hexagonal Al$_{2}$SeTe (P-6m2) | rVV10 | B$_{0}$: 28 GPa
hexagonal InS$_{2}$Sc (P6$_{3}$/mmc) | HSE06 | calculated E$_{g}$: 0.94 eV